First-principles data

[LDA on r2SCAN+rVV10 geometries] Pca2_1 ZrO₂ (001) slab in vacuum (6 cation layers), polar axis ∥ c, HF coverage of 2 per 27 Å² cell on each face, face signs from as-cut P (remark: not checked against measurements): energy of the crystal that it was cut from relative to the bulk monoclinic (P21/c) phase = 40.1 meV per cation
[HSE06 on r2SCAN+rVV10 geometries] a free-standing (001) film of 8 cation layers cut from polar orthorhombic (Pca21) HfO2, polar axis c, in-plane lattice relaxed, with areas as cut, bare, faces named by its polarization as cut (remark: not checked against measurements): energy of the crystal that it was cut from relative to the bulk monoclinic (P21/c) phase = 72.4 meV per cation
[PBEsol on r2SCAN+rVV10 geometries] Pca2_1 Hf₀.₅Zr₀.₅O₂ (101) slab in vacuum (8 cation layers), 1 F⁻ added at the positive polar surface and 1 F replacing O at the negative one per 74 Å², 1×2 in-plane supercell, polar c axis, Hf planes alternating with Zr planes (remark: not checked against measurements): energy of the crystal that it was cut from relative to the bulk monoclinic (P21/c) phase = 55.2 meV per cation, vacuum level at the polarization's positive face minus that at its negative face = -0.52 eV